Calculated properties

a P-site vacancy with F added, near the interface of Al2O3 on InP(001) terminated by In (2.0 Å into InP from interface 1 (cation-terminated top (001) face of InP, in contact with Al2O3)) was studied in HSE (remark: one site in one model; shallow levels aren't counted; includes a wider rearrangement of the stack; its depth differs with its charge), where its equilibrium trap charge state with the Fermi level at E_v of InP equals 2 e and its stable defect charge state at E_F = E_C of InP equals 0.00 e.